Calculated properties

Within r2SCAN, K$_{2}$BaPbF$_{6}$ (P2$_{1}$/c) is found to have an electrons per atom (filled shells, K 3p) of 6.0, a band centre from the valence band top (filled shells, K 3p) of -11.46 eV, an electrons per atom (filled shells, Ba 5p) of 5.9, a band centre from the valence band top (filled shells, Ba 5p) of -10.05 eV, an electrons per atom (filled shells, Pb 6s) of 1.9 and a band centre from the valence band top (filled shells, Pb 6s) of -4.46 eV.

Within r2SCAN+rVV10, C3H3F3LiNO3S (P21/c) is found to have an elastic constant (C44) of 8.0 GPa, an elastic constant (C55) of 6.1 GPa, an elastic constant (C66) of 10.8 GPa, an elastic constant (C15) of -1.2 GPa, an elastic constant (C25) of 0.5 GPa and an elastic constant (C35) of 0.9 GPa.

Ni2Cu3Au4 (C2/m) was studied in r2SCAN, where its permittivity at 633 nm (ε1) equals -11 and its permittivity at 633 nm (ε2) equals 19.

Within r2SCAN+rVV10, Tl$_{2}$MnNp$_{2}$S$_{6}$ (C2/m) is found to have a largest spin moment within a sphere of 4.35 μB.

Within HSE06, Li$_{2}$Cr$_{2}$(HPO$_{4}$)$_{3}$(PO$_{4}$) (P1) is found to have a calculated band gap of 0.13 eV.

NiIrGe (Pnma) was studied in r2SCAN, where its quadrupole coupling size (Ge) equals 42.2 MHz and its highest NQR line (Ge) equals 7.04 MHz.

Within r2SCAN, LiGdPt$_{4}$ (F-43m) is found to have a plasma frequency of 4.86 eV, a rms Fermi velocity of 4.60 ×10⁵ m/s, a resistivity times mean free path of 11.0 ×10⁻¹⁶ Ω m² and a spin polarisation of current of 14 %.

Tl$_{2}$CeInCl$_{6}$ (P2$_{1}$/c) was studied in r2SCAN+U, where its other spins edge below the valence band top equals 0.73 eV and its other spins edge above the conduction band bottom equals 0.66 eV.

Within r2SCAN, HfAuIn (I4/mmm) is found to have an interband ε2 (3 eV) of 20 and an interband ε2 (5 eV) of 5.4.

Within r2SCAN, RbCu$_{3}$O$_{2}$ (P-3m1) is found to have a bulk over shear modulus of 2.27, a longitudinal sound speed of 2.73 km/s, a transverse sound speed of 1.44 km/s, a mean sound speed of 1.61 km/s, a Debye temperature of 178 K and a minimum lattice thermal conductivity of 0.43 W/(m K).

VAuGa (P4/nmm) was studied in r2SCAN, where its quadrupole coupling size (Ga) equals 11.5 MHz and its highest NQR line (Ga) equals 5.74 MHz.

Within HSE06, CuMn$_{3}$Cr$_{2}$(PO$_{4}$)$_{6}$ (P1) is found to have a calculated band gap of 0.88 eV.

CaNpZrO6 (P-31c) was studied in r2SCAN+U, where its calculated band gap equals 2.71 eV.

Ba$_{2}$BiIrO$_{6}$ (Fm-3m) was studied in r2SCAN, where its highest NQR line (O) equals 1.69 MHz.

La2IrGa3 (Cm) was studied in r2SCAN (remark: metallic, and in good metals electrons carry most of the heat), where its bulk over shear modulus equals 2.82, its longitudinal sound speed equals 3.65 km/s, its transverse sound speed equals 1.79 km/s, its mean sound speed equals 2.01 km/s, its Debye temperature equals 212 K and its minimum lattice thermal conductivity equals 0.51 W/(m K).

CsRb2F3 (Immm) was studied in r2SCAN, where its volume equals 24.0 Å³/atom.

SrZnCo(PO4)2 (P-1) was studied in r2SCAN+U, where its shear modulus equals 42.9 GPa, its Young's modulus equals 111 GPa, its Poisson ratio equals 0.29, its density equals 4.32 g/cm³, its hydrostatic bulk modulus equals 86.1 GPa and its universal anisotropy index equals 0.55.

LaCoRu (Imma) was studied in r2SCAN, where its volume equals 18.2 Å³/atom.

Within r2SCAN, La$_{6}$ScZn$_{5}$ (Cmmm) is found to have a wavelength (dip in reflectance) of 540 nm and a reflectance (dip in reflectance) of 58 %.

Within r2SCAN, MnNi$_{2}$PdPt (P2$_{1}$/m) is found to have a plasma frequency of 4.56 eV, a rms Fermi velocity of 3.84 ×10⁵ m/s, a resistivity times mean free path of 12.3 ×10⁻¹⁶ Ω m², a lowest plasma frequency of 4.38 eV, a highest plasma frequency of 4.67 eV and a resistivity times mean free path along best axis of 11.4 ×10⁻¹⁶ Ω m².

Cu$_{2}$Ti$_{3}$W(PO$_{4}$)$_{6}$ (P1) was studied in r2SCAN+U, where its electron density of states mass equals 18 m_e, its effective density of conduction states at 300 K equals 1.9e+21 per cm³, its distance to the next conduction band of its spin equals 0.00 eV, its distance to the conduction bottom of the other spin equals 0.03 eV, its hole density of states mass equals 14 m_e and its effective density of valence states at 300 K equals 1.3e+21 per cm³.

Pd$_{4}$PtCu$_{7}$ (P-3m1) was studied in r2SCAN, where its states at the Fermi level per eV per atom of its element (Pd 4d) equals 0.63, its states at the Fermi level per eV per atom of its element (Pt 5d) equals 0.47 and its states at the Fermi level per eV per atom of its element (Cu 3d) equals 0.10.

K$_{2}$Pu$_{3}$O$_{8}$(TeO$_{3}$)$_{2}$ (P-1) was studied in r2SCAN, where its energy above hull equals 20 meV/atom, its cohesive energy equals 4.89 eV/atom, its density equals 6.04 g/cm³ and its formation energy with spin-orbit coupling equals -2.282 eV/atom.

La$_{2}$PtZn$_{5}$ (Cmcm) was studied in r2SCAN, where its electrons per atom (filled shells, Zn 3d) equals 10 and its band centre from the Fermi level (filled shells, Zn 3d) equals -7.36 eV.